BaGe6 [R-3c], compare: mixture
functional: LDA against the same mixture
formation energy with respect to competing phases (LDA): 100 meV per atom

Ba2Pt3O8 [C2/m, monoclinic], compare: mixture
functional: LDA against the same mixture
formation energy with respect to competing phases (LDA): 41 meV per atom

YTiB4 [P6/mmm, hexagonal], compare: mixture
functional: LDA against the same mixture
formation energy with respect to competing phases (LDA): 18 meV per atom

Al5C3N [P63mc, hexagonal], compare: mixture
functional: LDA against the same mixture
formation energy with respect to competing phases (LDA): 52 meV per atom

AlBN2 [P21/c, monoclinic], compare: mixture
functional: LDA against the same mixture
formation energy with respect to competing phases (LDA): 155 meV per atom

LuCuTe2 [P3m1, trigonal], compare: mixture
functional: LDA against the same mixture
formation energy with respect to competing phases (LDA): 32 meV per atom

Lu3Ni2TaO9 [P212121, orthorhombic], compare: mixture
functional: LDA against the same mixture relaxed again
formation energy with respect to competing phases (LDA): 28 meV per atom

LuZrNS2 [P21/c, monoclinic], compare: mixture
functional: LDA against the same mixture
formation energy with respect to competing phases (LDA): 64 meV per atom

Na2In2GeS6 [I-42d], compare: mixture
functional: LDA against the same mixture
formation energy with respect to competing phases (LDA): 50 meV per atom

Ba2BC2N2(CN) [Cm, monoclinic], compare: mixture
functional: LDA against the same mixture
formation energy with respect to competing phases (LDA): 449 meV per atom

RbCN [Imm2, orthorhombic], compare: mixture
functional: LDA against the same mixture
formation energy with respect to competing phases (LDA): 273 meV per atom

marcasite LiO2 [Pnnm], compare: mixture
functional: LDA against the same mixture
formation energy with respect to competing phases (LDA): -12 meV per atom